the reaction Al(CH3CH(CH2)CH3)Cl2* → AlCl2* + CH3CH(CH2)CH3* on Al-terminated NiAl(100) by rev-vdW-DF2 (remark: this method puts whole depositions too far uphill) => ΔEr (each adsorbed species calculated separately) 0.09 eV
Ga-doped Si3Ge (P-4m2, 0.521% of Si sites substituted, 1.9×10²⁰ cm⁻³), long-range-ordered alloy, q = 0 dopant with periodic images, nearest neighbors 2 Si and 2 Ge, r2SCAN lattice of the undoped host, site point group mm2, no SOC by DFT-r2SCAN (remark: not checked against measurements; another form is close in energy, and other methods may prefer it) => ratio of free-hole concentration to dopant concentration 1
Ir(CH2CH)(acac)/Ir(100), acac: acetylacetonate by rev-vdW-DF2 => max. Ir-C bond length (adsorbate) 2.18 Å
gas-phase protonolysis TS for SiH2Br2 + H2 → SiH3Br + HBr, on the S = 0 spin surface by ωB97X-D3(BJ) => abs(ν_imag) 700 1/cm, Si–H bond length (additional bond between the reactants) 1.77 Å, order of the additional silicon-hydrogen bond between the two reacting species from Mayer analysis 0.24, sum of Hirshfeld atomic charges Σq over the fragment from reactant 1 -0.13 e